Task: estimate the HSE06 result for HgPb3S4 [P-43m].
Answer: conduction-band effective mass 0.26 m_0